r²SCAN run on Ti3Nb2MoSi2 (C2) finished: average distance between Nb and its 14 nearest neighbours = 2.903 Å, average distance between Ti and its 14 nearest neighbours = 2.910 Å